First-principles data

## pristine (0001) facet of β-phase Si3N4, N atom (bonded to 2 C and Zr) of intact adsorbed Zr(NEtMe)4, surface coverage 0.67 nm⁻²
HSE06 ΔSCF on r2SCAN+rVV10 geometries results
remark: not checked against measurements; the surface is metastable, as it has a lower form; partly dissociated, with a bond stretched by over 18%
N 1s photoemission binding-energy shift ΔEb from the N site bonded to 2 C and Zr in an isolated TEMAZr molecule: 0.67 eV